Simulation summary

Formula	Space group	Functional	Result
tulameenite (CuPt2Fe)	-	r2SCAN	mean Bader basin volume (Fe) 9.6 Å³; mean Bader basin volume (Pt) 17.4 Å³; mean Bader basin volume (Cu) 10.2 Å³
PdSr8Ge2	C2/m, monoclinic	r2SCAN	mean Bader charge (Sr) 1.03 e; mean Bader charge (Pd) -3.07 e; mean Bader charge (Ge) -2.57 e
SnZn2Hf	P4/mmm, tetragonal	r2SCAN	unscreened plasma energy of free electrons 5.94 eV; least unscreened plasma energy over polarisations 5.82 eV; lowest plasmon 14.95 eV; sunlight absorbed by an opaque piece 42 %; daylight through a 10 nm film 17 %; width of hyperbolic range 0.00 eV
SnAlZr10Sb4	I422, tetragonal	r2SCAN	electrons per atom (filled shells, Sn 5p) 3.0; band centre from the Fermi level (filled shells, Sn 5p) -3.20 eV; electrons per atom (filled shells, Sb 5s) 1.5; band centre from the Fermi level (filled shells, Sb 5s) -10.28 eV; electrons per atom (filled shells, Sb 5p) 3.6; band centre from the Fermi level (filled shells, Sb 5p) -3.68 eV
Au3Ba8	R-3, rhombohedral	r2SCAN	states at the Fermi level 1.04 per eV per atom
IrY3I3	P21/m, monoclinic	r2SCAN+rVV10	resistivity times mean free path along worst axis 624 ×10⁻¹⁶ Ω m²
Ga2PdTm	Cmcm, orthorhombic	r2SCAN	formation energy -0.9 eV/atom
SrHgGa2Cl8	R-3	r2SCAN+rVV10	hole mass (in the ab plane) 6.0 m_e
BaY(PO4)2	C2/m	r2SCAN	hole mass (along a) 1.6 m_e; hole mass (along b) 1.7 m_e
ErSm3Tl4S8	R-3m, rhombohedral	r2SCAN+rVV10	hole mass (in the ab plane) 0.55 m_e; hole mass (along c) 0.21 m_e
Tl2KBrF2	P21/m, monoclinic	r2SCAN+rVV10	formation energy -1.9 eV/atom
Mg2Zn2Al3	C2/m	r2SCAN	plasma frequency 7.53 eV; rms Fermi velocity 10.8 ×10⁵ m/s; resistivity times mean free path 10.0 ×10⁻¹⁶ Ω m²; lowest plasma frequency 5.95 eV; highest plasma frequency 8.31 eV; resistivity times mean free path along best axis 8.47 ×10⁻¹⁶ Ω m²
BiAu7Ba2	P-4m2, tetragonal	r2SCAN	states at Fermi level with spin-orbit coupling 0.29 per eV per atom
RuLaAsN	P4/nmm, tetragonal	r2SCAN	interband ε2 (0.5 eV) 0.78; interband ε2 (0.75 eV) 0.59; interband ε2 (1 eV) 0.44; interband ε2 (1.25 eV) 1.4; interband ε2 (1.5 eV) 3.2; interband ε2 (2 eV) 7.7
IrLaNa2H8	P-3m1, trigonal	r2SCAN	distance to the next valence band 1.22 eV
AgK4Cl6	P4/mnc, tetragonal	r2SCAN+rVV10 shifted to the HSE06 gap	refractive index at 589 nm (across c) 2.17; refractive index at 589 nm (along c) 2.20
TiSc3Na3Te8	R-3m, rhombohedral	r2SCAN+rVV10	quadrupole coupling size (Sc) 3.60 MHz; highest NQR line (Sc) 0.770 MHz; field gradient Vzz (Ti) -0.85 ×10²¹ V/m²; field gradient's asymmetry (Ti) 0.00; quadrupole coupling size (Ti) 5.08 MHz; highest NQR line (Ti) 1.09 MHz
Na2RbI3	Immm, orthorhombic	r2SCAN+rVV10	electron density of states mass 0.32 m_e; effective density of conduction states at 300 K 4.6e+18 per cm³; distance to the next conduction band 1.37 eV; hole mass 1.5 m_e; hole density of states mass 3.2 m_e; effective density of valence states at 300 K 1.4e+20 per cm³
Cu3Ca2P4	Ibam, orthorhombic	r2SCAN	states at the Fermi level per eV per atom of its element (Ca 3d) 0.083; states at the Fermi level per eV per atom of its element (Cu 3d) 0.10; states at the Fermi level per eV per atom of its element (P 3p) 0.27
Y8GeAs3Se4	R-3m, rhombohedral	r2SCAN	interband ε2 (3 eV) 7.3; interband ε2 (5 eV) 7.9
ZnTiSc2O	P4/mmm, tetragonal	r2SCAN	net magnetic moment 0.0 μB/atom
Au3Sb2	Ibam, orthorhombic	r2SCAN	resistivity times mean free path along worst axis 17.6 ×10⁻¹⁶ Ω m²
C12H16CoN6O2S2	P-1, triclinic	r2SCAN+rVV10	energy above hull 208 meV/atom; cohesive energy 4.66 eV/atom; density 1.64 g/cm³
Au4GaSn	Cmc21	r2SCAN	field gradient Vzz (Ga) -3.50 ×10²¹ V/m²; field gradient's asymmetry (Ga) 0.47; quadrupole coupling size (Ga) 14.5 MHz; highest NQR line (Ga) 7.49 MHz; field gradient Vzz (Sn) -8.16 ×10²¹ V/m²; field gradient's asymmetry (Sn) 0.31